Calculated properties

* monoclinic HfO2 (space group P21/c), Al on Hf's site next to Nb on Hf's site, charge -1, spin 1/2, about C1 symmetry, nucleus: O with 1 Al at 2.10 Å, 2 Hf at 2.15 to 2.35 Å and 1 Nb at 2.24 Å, 2.24 Å from the atom with the most spin: DD-PBE0 on HSE06 geometries isotropic hyperfine parameter a for ¹⁷O 0.09 MHz, electron–nuclear dipolar coupling constant T for ¹⁷O (A∥ = A_iso + 2T) -3.09 MHz, ∫(ρ↑ − ρ↓) dV over the atom's Voronoi cell 0.023 electrons